Calculated properties

compound	symmetry	system	functional	surface energy γ [J m-2]
Ti2Mo2Ru	I4/mmm	(001) surface	DFT-r2SCAN	2.9